{"formula": "layered LiCrO2", "sg": "R-3m", "case": "double counting: following, kelvin: 600", "xc": "PBEsol+DMFT at 600 K", "magnetic ions' share of the states at the poorer edge of the gap by DMFT, taken as 0 if there is no gap or a wide band sets it [%]": 80, "mean lasting moment of the Cr atoms by DMFT [μB]": 2.9}
{"formula": "LuCo5Pt4", "sg": "I4/mmm", "case": "u: 6.6, double counting: fixed, kelvin: 600", "xc": "PBEsol+DMFT at 600 K with U = 6.6 eV and a fixed double counting", "magnetic ions' share of the states at the poorer edge of the gap by DMFT, taken as 0 if there is no gap or a wide band sets it [%]": 0.0}
{"formula": "RbFeN2", "sg": "Fd-3m", "case": "double counting: following, kelvin: 600", "xc": "PBEsol+DMFT at 600 K", "magnetic ions' share of the states at the poorer edge of the gap by DMFT, taken as 0 if there is no gap or a wide band sets it [%]": 0.0, "mean lasting moment of the Fe atoms by DMFT [μB]": 0.2}
{"formula": "Lu2Co11Ni6", "sg": "R-3m", "case": "double counting: fixed, kelvin: 600", "xc": "PBEsol+DMFT at 600 K with a fixed double counting", "magnetic ions' share of the states at the poorer edge of the gap by DMFT, taken as 0 if there is no gap or a wide band sets it [%]": 0.0, "mean lasting moment of the Co atoms by DMFT [μB]": 0.8}